Crystal  Symmetry  Case  Theory  Remark  Result
aqueous-phase Si–Br cleavage through HF attack on a Si(SiH3)3–Br cluster representing silicon after halogen etching  -  3 further explicit waters, etchant at 1 mol/L, associative path  ωB97M-V/SMD//B3LYP-D4  this method missed its lab check  Gibbs energy barrier at 25 °C (largest rise from the reactants or any minimum reached first) 29.7 kJ/mol; log10 of the Eyring rate per bond in s⁻¹ (25 °C, 1 mol/L of etchant) 7.6; log10 of the second-order Eyring rate constant per bond in L mol⁻¹ s⁻¹ (25 °C, dilute limit) 7.6
the gas-phase ligand exchange TiHBr3 + SiH4 → TiH2Br2 + SiH3Br  -  -  ωB97X-D3(BJ)  -  reaction entropy at 298 K and 1 bar 23.3 J/(mol K); zero-point contribution to the reaction enthalpy -2.3 kJ/mol
Ru(0001), with a quarter layer of O in hcp hollows (2×2)  -  band of the umbrella of CH3 bonded to Pt (2 modes per cell) at the reacting site after the step Pt(MeCp)Me3 → Pt(MeCp)Me2* + Me*, 1.0 nm² cell  r2SCAN+rVV10  not checked against measurements; the product may have lower forms  infrared intensity (per cell, field normal to the surface) 0.2 km/mol
alpha-Al2O3  R-3c  Na on Al's site, charge -1, spin 1/2, about C1 symmetry, nucleus: Al with 6 O at 1.84 to 2.01 Å, 1.87 Å from the atom with the most spin  PBEsol on HSE06 geometries  the isotropic part lacks core polarization  isotropic ²⁷Al hyperfine coupling a -13.5 MHz; axial ²⁷Al hyperfine coupling b (A∥ = a + 2b) 0.77 MHz
Se at the Σ9 (114)[1-10] symmetric tilt grain boundary in bcc Mo  -  one solute atom per 0.84 nm²  RPBE  only its sign in r2SCAN was checked against measurements  Rice-Wang change in the work of separation per solute atom (negative if embrittling) (solute at its most stable site on either fracture surface) -2.88 eV
isolated slab with 12 metal-atom layers built from bulk ferroelectric Pca21 HfO2 in the (011) orientation  -  polar axis c, with 1 × (OH⁻ added on the positive face and H⁺ added on the negative face) per 37 Å² cell  r2SCAN+rVV10  not checked against measurements; the bare film is only metastable  energy change from the bare film (per pair of charges put on the faces, taking up H2O, negative if favorable) -3.894 eV
H-terminated Si(100)-(2×1) (one H per dimer atom)  -  Sb atom (in C4H12N2Sb; bonded to 2 N, and to Si of the surface) of the adsorbed product of the step Si-H* + Sb(NMe2)3 → Si-Sb(NMe2)2* + HNMe2, coverage 0.85 per nm²  r2SCAN ΔSCF on r2SCAN+rVV10 geometries  its lab check passed, but had no case like this; its calibration, in a metal, may not carry over; the product may have lower forms; less sure, as electrons probably drifted into a level that the hole pulls down  core-level Sb 3d5/2 binding energy (from the vacuum level of the adsorbate-free surface, calibrated to one measured line) 533.30 eV
aqueous conversion of [Ce(CH3O3S)(H2O)8]²⁺ (tricapped trigonal prismatic, doublet, ligand bound by 1 sulfuryl O) to [Ce(CH3O3S)(H2O)7]²⁺ (square antiprismatic, doublet, ligand bound by 1 sulfuryl O)  -  balanced by liquid water; ligand, in any protonation state: methanesulfonate  PBE0-D3(BJ)/SMD//B3LYP-D4 with no outer waters  not checked against measurements  standard Gibbs energy change at 25 °C -7.4 kJ/mol